## Mg2CuAgSb2 in P-4m2
hybrid DFT (HSE06) results
remark: doubtful: it includes the strain energy of another functional's geometry
energy of mixing from MgAgSb and MgCuSb in the F-43m structure: 3.554 meV/atom